Simulation summary

HSE run on monoclinic ZrO2, yttrium replacing zirconium (YZr), in its lowest form at each charge (remark: not checked against measurements) finished: formation energy change ΔE_form at the VBM for defect charge -1 and a -1.5% hydrostatic change in cell volume = 127 meV, formation energy change ΔE_form at the VBM for defect charge -1 and a +1.5% hydrostatic change in cell volume = -118 meV, formation enthalpy change of the defect in charge state -1 with -2% equibiaxial strain in the (001) plane, Fermi energy at the valence-band edge = 328 meV, formation enthalpy change of the defect in charge state -1 with +2% equibiaxial strain in the (001) plane, Fermi energy at the valence-band edge = -269 meV, formation energy change ΔE_form at the VBM for defect charge -1 (uniaxial stress ∥ [100], -1% strain) = 70 meV, formation energy change ΔE_form at the VBM for defect charge -1 (uniaxial stress ∥ [100], +1% strain) = -72 meV